Calculated properties

Formula & Space group & Theory & ΔE_f [eV atom⁻¹] \\
\hline
Cs4H4Te2O10·10H2O & P-1 & r²SCAN & -1.21 \\